Simulation summary

* WC-type HfS (11-20) [P-6m2, #187], 10.1 Å thick: WC vacuum work function 3.7 eV
* orthorhombic Na2ZnSn2S6 [Fdd2, #43], In-on-Sn substitution (In_Sn), 1-in-8 replacement: PET-OMat-S (machine-learned potential) substitution energy E_sub 0.5 eV